Formula, Space group, System, Functional, Remark, Result
AlBN2, #160, -, HSE06@PBE, -, "calculated direct gap Eg,dir 5.374 eV"
ordered W0.5Mo0.5, #65, "(010) surface, 18.0 Å thick film", PET-MAD-S 1.6 (machine-learned potential), -, E_surf 3.2 J/m²
lithium (Li), #164, -, DFT (PBEsol), -, electronic density of states near the Fermi level (within about 0.4 eV) 0.472 states/eV per atom
Sb2SeTe2, #6, "2D sheet, 1 ML", PBE+D3(BJ), -, hole conductivity effective mass (directional harmonic mean) 0.551 mₑ
α-Sn, Fd-3m, "(111) surface, 11.5 Å film, hydrogen-capped", r2SCAN+SOC, -, ionization potential (IP) 4.6 eV
ordered Hf0.75Zr0.25C, #47, "neutral vacant Hf site (site 1 of 2), 32-atom supercell, referenced to the pure elements", r2SCAN+rVV10, -, E_form 9.7 eV
ordered AlP0.5As0.5, #160, "Cd at the Al position (next to 4 As), 1 in every 16 substituted", DFT (PBE), "doubtful: the moment doesn't fit the electron count, so bands are partly filled on this k-mesh", calculated largest gap near EF 0.940 eV; calculated energy separation between the highest filled and lowest empty states 0.000 eV
MgPb4SnSe4S2, P2/m, -, DFT (PBE), -, mass density 6.878 g/cm^3; average nearest-neighbor distance 2.920 Å; lattice parameter a 7.351 Å; lattice parameter b 4.251 Å; c lattice constant 10.45 Å; angle between the a and c axes of the conventional cell 90.45 deg
PdNi2, P-3m1, "(11-20) surface, 6.6 Å film", vdW-DF-cx, doubtful: it includes the strain energy of another functional's geometry, E_surf 2.5 J/m²
marcasite-type iron diselenide, #58, "(010) surface, 14.5 Å thick film", r2SCAN meta-GGA, doubtful, ionization potential (IP) 5.0 eV
ordered Al0.25In0.75, #221, -, DFT (PBE), -, electronic density of states near the Fermi level (within about 0.4 eV) 0.488 states/eV per atom
indium(I) iodide (InI), #63, "(010) surface, 12.5 Å thick film", PBE0@PBE, -, calculated energy gap 2.4 eV
ReZrSi, #157, "Sc at the Zr position, 1 in every 9 substituted", optB88-vdW, -, electronic density of states near the Fermi level (within about 0.4 eV) 0.343 states/eV per atom
tetragonal BaO2, I4/mmm, "(110) surface, 13.3 Å film", DFT (PBEsol), -, E_surf 0.4 J/m²
GaInCu2O4, #51, "neutral vacant O site (next to 1 Cu, 2 Ga and 1 In), supercell of 32 atoms", HSE06 hybrid DFT, -, calculated largest gap near EF 2.176 eV; calculated energy separation between the highest filled and lowest empty states 2.176 eV
Al4CuTi, #119, "neutral vacant Ti site, supercell of 24 atoms", DFT (PBEsol), -, electronic density of states near the Fermi level (within about 0.4 eV) 0.412 states/eV per atom